We ran r2SCAN with HSE06 band edges on Ba on Al's site in InAlP2 (space group P-4m2) (in the growth that favours it most, with chemical potentials relative to the elements of -2.41 eV for Ba and -1.19 eV for Al) (remark: not converged with the cell's size; the defect may not keep this charge in a larger cell; not checked against measurements) and found that its formation energy at the VBM for charge state +3 is 3.67 eV.

When a W dopant on a Hf site (W(Hf)) in baddeleyite-type hafnium dioxide (at the chemical-potential limit giving the lowest formation energy, Δμ(W) = 0 eV, Δμ(Hf) = -5.11 eV (elemental references)) is calculated with r2SCAN with HSE06 band edges (remark: not checked against measurements), the formation energy at the VBM for charge state -3 is 16.47 eV.

When Zr on Al's site in Al4Sb3As (space group P-43m) (an ordered alloy, in the growth that favours it most, with chemical potentials relative to the elements of -1.66 eV for Zr and -0.15 eV for Al) is calculated with r2SCAN+rVV10 with HSE06 band edges (remark: not checked against measurements), the formation energy at the VBM for charge state +1 is 1.63 eV, the formation energy at the VBM for charge state -1 is 4.30 eV, the formation energy at the VBM for charge state -2 is 6.34 eV and the formation energy (EF = Eg/2) is 2.34 eV.

When a B dopant on an Al site (B(Al)) in w-aluminum nitride (at the chemical-potential limit giving the lowest formation energy, Δμ(B) = -1.72 eV, Δμ(Al) = -2.23 eV (elemental references)) is calculated with r2SCAN with HSE06 band edges + a polaron self-interaction correction (remark: not checked against measurements), the formation energy at the VBM for charge state +1 is 1.19 eV.